Computed values

DFT-LDA run on HfTa2C3 (space group P-3m1) finished: electronic density of states near the Fermi level (within about 0.4 eV) = 0.282 states/eV per atom